Calculated properties

[HSE] ZnAl(PO₄)F₂ (No. 33): volume per atom = 10.1 Å³/atom
[HSE] BaSr4Te5 (C2/m): magnetic moment per atom = 0.00 μ_B/atom
[r²SCAN] Rh12Pt2As7 (R-3), (10-10) surface: surface energy per unit area = 1.64 J/m2
[r2SCAN+U] Ba3Cu3Sc3InO12 (I222): density = 5.75 g cm⁻³, energy relative to the most stable decomposition products = -3 meV per atom
[r²SCAN] parakeldyshite (Na₂ZrSi₂O₇), element: Na: Eb of the most loosely bound Na atom = 4.75 eV, deintercalation potential of the least strongly bound Na atom = 4.75 V, effective volume of the most weakly bound Na atom = -3.4 Å^3, change in net cell magnetisation due to a single neutral Na vacancy = 1 μ_B, onset potential for sodium extraction = 4.75 V
[r2SCAN+U] CsFeSi₂O₆ (No. 1): density = 3.41 g cm⁻³
[HSE] Ti2V2O9 (C2/m): calculated minimum direct band gap = 3.52 eV
[HSEsol] SrHfF6 (Fm-3m): calculated minimum direct band gap = 9.42 eV, density = 3.73 g cm⁻³, energy relative to the most stable decomposition products = 23 meV per atom
[HSE] CeAg₂O₃ (No. 12): calculated minimum direct band gap = 3.08 eV, calculated band gap including spin-orbit coupling = 2.92 eV
[r²SCAN] Mn₇Ni₂Ga₇ (No. 25): G-modulus = 62 GPa, tensile modulus = 156 GPa
[derived from HSE06, and from the study of self-trapping (r2SCAN, with the carrier's self-interaction removed), with any spin-orbit correction] BaSi₄O₉ (No. 150): calculated bandgap with any SOC correction, minus the depth of the hole polaron level = 4.13 eV
[r2SCAN+rVV10] Ag₂MgSiSe₄ (No. 82): volume per atom = 24.8 Å³/atom
[r2SCAN+rVV10] Sr₂BeO₃(011) surface (No. 64): surface energy per unit area = 0.96 J/m2
[r²SCAN] Sr₃₂O₃₁ (No. 10): magnetic moment per atom = 0.00 μ_B/atom
[r²SCAN] SrBeGeO4 (P63), (11-21) surface: surface energy per unit area = 1.35 J/m2
[r²SCAN] ZrTaN (No. 129), nonmagnetic calculation: E_form = -1.28 eV atom⁻¹